{"formula": "orthorhombic Ge2 Ni1 Pt1", "sg": "Pmc2_1", "case": "+1.2% strain applied along the [010] axis", "xc": "PBEsol", "longest Ge–neighbour distance in the first coordination sphere [Å]": 2.905, "strain averaged over the two transverse directions [%]": -0.379}
{"formula": "orthorhombic cesium calcium iodide", "sg": "Pnma", "xc": "PBEsol", "calculated bandgap [eV]": 3.43}
{"formula": "monoclinic ordered In0.875Ga0.125Te0.5Se0.5", "sg": "Pm", "case": "+1% strain applied along the [100] axis", "xc": "r²SCAN+D3(BJ)", "energy relative to the unstrained structure [meV per atom]": 0.502, "stress along the uniaxial loading direction (positive for tension) [GPa]": 0.524}
{"formula": "orthorhombic Ag1 Al1 O1 Se1", "sg": "Pmm2", "case": "2 GPa", "xc": "PBE+D3(BJ)", "a [Å]": 2.901, "unit cell dimension b [Å]": 4.665, "cell parameter along the c axis [Å]": 6.086, "density [g/cc]": 4.633, "mean distance to the closest neighbouring atom [Å]": 2.171, "minimum first-shell distance around Ag [Å]": 2.613}
{"formula": "In4PAs3", "sg": "P-43m", "case": "+0.8% uniaxial strain along [111]", "xc": "HSE06", "calculated bandgap [eV]": 0.39}
{"formula": "orthorhombic Gd2 P3 Zn1", "sg": "Pnma", "xc": "PBE+U", "total magnetic moment per atom [μB per atom]": 0.00}
{"formula": "monoclinic Al1 B5 N6", "sg": "Cm", "case": "16 GPa", "xc": "LDA", "volume [Å³ per atom]": 6.2}
{"formula": "rhombohedral C1 Hf2 N3 Ti2", "sg": "R3m", "case": "+1% (0001) biaxial strain", "xc": "PBE", "DOS near EF (about ±0.2 eV) [states/eV per atom]": 0.375, "energy relative to the unstrained structure [meV per atom]": 3.367, "⟨σ∥⟩ (tension positive) [GPa]": 5.104}